1. MgCdSe2 in R-3m, (11-20) surface, 3.9 Å film: DFT (r2SCAN) surface energy γ 0.46 J m-2
2. L21 TaCo<sub>2</sub>Al, (110) face, slab thickness = 6.2 Å: hybrid DFT (HSE06) (remark: doubtful: it includes the strain energy of another functional's geometry) surface energy γ 2.81 J m-2
3. ZrBi in P4/nmm, (101) face, slab thickness = 13.4 Å: PET-OMAD-S (machine-learned potential) surface energy γ 1.16 J m-2
4. TlZnCl<sub>3</sub> in C2/m, (001) face, slab thickness = 9.7 Å: r²SCAN+SOC (remark: doubtful: it includes the strain energy of another functional's geometry) surface energy γ 0.07 J m-2
5. SrAg<sub>2</sub>Al<sub>2</sub> in I4/mmm, (100) face, slab thickness = 4.3 Å: hybrid DFT (HSE06) (remark: doubtful: it includes the strain energy of another functional's geometry) surface energy γ 0.88 J m-2
6. Hf<sub>2</sub>CBi in P6<sub>3</sub>/mmc, (11-20) face, slab thickness = 5.1 Å: SevenNet-0 (machine-learned potential) surface energy γ 1.44 J m-2
7. Ti<sub>2</sub>Ru in I4/mmm, (100) face, slab thickness = 7.6 Å: PET-OMat-S (machine-learned potential) surface energy γ 2.46 J m-2
8. Ru<sub>2</sub>AuAl<sub>3</sub> in P4/mmm, (110) face, slab thickness = 8.7 Å: hybrid DFT (HSE06) (remark: doubtful: it includes the strain energy of another functional's geometry) surface energy γ 1.95 J m-2
9. Sc<sub>2</sub>RhGa<sub>3</sub> in P6<sub>3</sub>/mmc, (10-10) face, slab thickness = 13.6 Å: PET-OMat-S (machine-learned potential) surface energy γ 1.06 J m-2
10. La<sub>5</sub>Ga<sub>2</sub> in C2/c, (001) face, slab thickness = 8.7 Å: vdW-DF-cx (remark: doubtful: it includes the strain energy of another functional's geometry) surface energy γ 1.11 J m-2
11. IrPt<sub>2</sub> in P-3m1, (10-10) face, slab thickness = 21.5 Å: r²SCAN+SOC surface energy γ 2.04 J m-2
12. potassium monophosphide (KP) in P2<sub>1</sub>2<sub>1</sub>2<sub>1</sub>, (100) face, slab thickness = 15.0 Å: DFT (r2SCAN) surface energy γ 0.45 J m-2
13. lanthanum platinum bismuthide (LaPtBi) in P6<sub>3</sub>mc, (11-20) face, slab thickness = 4.7 Å: DFT (r2SCAN) surface energy γ 0.75 J m-2
14. Ru<sub>2</sub>PtAl<sub>3</sub> in Cmmm, (100) face, slab thickness = 8.4 Å: DFT (r2SCAN) surface energy γ 2.42 J m-2
15. Mg5VRh6 in Cmmm, (010) surface, 6.5 Å film: PET-MAD-S 1.6 (machine-learned potential) surface energy γ 1.68 J m-2
16. Co<sub>2</sub>Ga<sub>2</sub>Ge in P-3m1, (10-10) face, slab thickness = 10.2 Å: HISS+SOC (remark: doubtful: it includes the strain energy of another functional's geometry) surface energy γ 1.87 J m-2
17. double perovskite barium yttrium niobate, (110) face, slab thickness = 5.9 Å: AM05 (remark: doubtful: it includes the strain energy of another functional's geometry) surface energy γ 1.22 J m-2
18. CsYMnBr<sub>6</sub> in P312, (11-20) face, slab thickness = 14.0 Å: DFT-PBEsol surface energy γ 0.15 J m-2
19. pyrite-type iron ditelluride, (001) face, slab thickness = 6.2 Å: DFT (r2SCAN) surface energy γ 0.71 J m-2
20. Ba3MgAg2 in P4/mmm, (110) surface, 5.7 Å film: SevenNet-l3i5 (machine-learned potential) surface energy γ 0.20 J m-2
21. InCu$_{2}$Ce(110) surface in Fm$\bar{3}$m, slab thickness = 9.4 Å: MACE-MPA-0 (machine-learned potential) surface energy γ 1.01 J m-2
22. Ta<sub>2</sub>MoSi<sub>2</sub> in P4/mbm, (100) face, slab thickness = 6.5 Å: hybrid DFT (HSE06) (remark: doubtful: it includes the strain energy of another functional's geometry) surface energy γ 2.58 J m-2
23. SrAg<sub>2</sub>InGa in Imm2, (010) face, slab thickness = 4.5 Å: vdW-DF-C09 (remark: doubtful: it includes the strain energy of another functional's geometry) surface energy γ 1.03 J m-2
24. BaCa2Mg in P4/mmm, (110) surface, 11.1 Å film: DFT (r2SCAN) surface energy γ 0.44 J m-2
25. NiAu<sub>3</sub> in P4/mmm, (110) face, slab thickness = 6.1 Å: DFT (r2SCAN) surface energy γ 1.32 J m-2
26. LiTaRuSi in F-43m, (110) surface, 10.6 Å film: SevenNet-0 (machine-learned potential) surface energy γ 1.11 J m-2
27. Cu<sub>2</sub>Al<sub>3</sub> in P-3m1, (11-20) face, slab thickness = 4.1 Å: hybrid DFT (HSE06) (remark: doubtful: it includes the strain energy of another functional's geometry) surface energy γ 1.03 J m-2
28. nickel monogermanide (NiGe) in P4/nmm, (001) face, slab thickness = 14.4 Å: hybrid DFT (HSE06) (remark: doubtful: it includes the strain energy of another functional's geometry) surface energy γ 1.49 J m-2
29. Rb<sub>3</sub>Mn<sub>2</sub>Br<sub>7</sub> in I4/mmm, (001) face, slab thickness = 13.6 Å: DFT (LDA) (remark: not the ground state) surface energy γ 0.15 J m-2
30. La2Ag2O5 in C2/m, (100) surface, 18.4 Å film: SevenNet-0 (machine-learned potential) surface energy γ 0.49 J m-2
31. VRu<sub>4</sub>Ge<sub>3</sub> in I4/mmm, (100) face, slab thickness = 10.6 Å: DFT-PBEsol surface energy γ 1.54 J m-2
32. Mo<sub>4</sub>Cr in I4/m, (110) face, slab thickness = 14.6 Å: hybrid DFT (HSE06) (remark: doubtful: it includes the strain energy of another functional's geometry) surface energy γ 3.55 J m-2